Computed values

According to HSE06, Pt_C in diamond (C) (charge -2, spin 1, about C3v symmetry, nucleus: C with 4 C at 1.54 to 1.57 Å, 2.91 Å from the atom with the most spin, mean of 6 alike) (remark: the ground state is unsure) has a principal ¹³C hyperfine value (smallest in size) of 7.96 MHz, a principal ¹³C hyperfine value (middle in size) of 8.41 MHz, a principal ¹³C hyperfine value (largest in size) of 9.94 MHz and a core-polarization part of the isotropic ¹³C hyperfine coupling of -0.35 MHz.